First-principles data

According to r2SCAN, CrCoRh4Ga2 (space group #123) has an enthalpy of formation of -0.4 eV per atom. According to r2SCAN, half-Heusler HfRhAs has an effective mass of electrons of 0.29 m_0. According to r2SCAN, MgMnCu4Al2 (space group P4/mmm) has a magnetic moment per atom of 0.5 Bohr magnetons per atom. According to r2SCAN+U, CuCdZnF6 (space group #15) has a principal component of the electric field gradient at the zinc site of -2.04 ×10²¹ V/m², an EFG asymmetry parameter η at the Zn site of 0.68, an absolute value of the nuclear quadrupole coupling constant of zinc of 6.01 MHz and a Zn NQR frequency ν_NQR (highest line) of 1.68 MHz. At the r2SCAN level, SrCa2YPt (space group P4/mmm) shows an enthalpy of formation of -0.5 eV per atom. At the r2SCAN+U level, Cs2Mn(CO3)2 (space group #166) shows a C–O nearest-neighbor distance of 1.29 Å, a Mn–O nearest-neighbor distance of 2.21 Å and a Cs–O nearest-neighbor distance of 2.97 Å. At the r2SCAN+rVV10 level, 155Gd Mössbauer spectroscopy of Gd5Bi3 (space group #193) shows a site-averaged isomer shift δIS (rel. to SmPd3 source) of 0.50 mm/s. According to r2SCAN, Bi6SeO12 (space group #148) has a C15 of -7.7 GPa. According to r2SCAN, SrRu2Zn2B (space group #123) has a magnetic moment on the ruthenium atom of 0.25 μB. According to r2SCAN+U+rVV10, FeSn2(BO3)2 (space group #12) has a C11 of 80.1 GPa, a C12 of 37.3 GPa, a C13 of 24.4 GPa, a C22 of 108 GPa, a C23 of 9.8 GPa and a C33 of 41.6 GPa. According to r2SCAN, Ba3Bi2(PO4)4 (space group #15) has an effective mass of electrons of 7.10 m_0. According to r2SCAN+rVV10, Ag6TaVS8 (space group #115) has an enthalpy of formation of -0.5 eV per atom.